1. anatase TiO2(001) hydroxylated to 4.7 terminal OH groups/nm², Ti atom (in C3H9O3Ti; bonded to 3 O, and to 2 O of the surface) of the adsorbed product of the step O-H* + Ti(OMe)4 → O-Ti(OMe)3* + MeOH, coverage = 0.78/nm2: HSE06 ΔSCF on r²SCAN+rVV10 geometries (remark: its lab check passed, but had no case like this; the real surface's full reconstruction is left out; its calibration, in a metal, may not carry over; the product may have lower forms; less sure for a transition metal in a compound) core-level Ti 2p3/2 binding energy (from the vacuum level of the adsorbate-free surface, calibrated to one measured line) 463.30 eV
2. bare TiN(100), surface Ti atom (bonded to 5 N, and to C of the adsorbate; 0.1 Å below the adsorbate-free surface's top heavy atom) beside intact adsorbed CF2, coverage 0.86 per nm²: RPBE ΔSCF on r²SCAN+rVV10 geometries (remark: its lab check passed, but had no case like this; its calibration, in a metal, may not carry over) core-level Ti 2p3/2 binding energy (from the Fermi level, calibrated to one measured line) 454.82 eV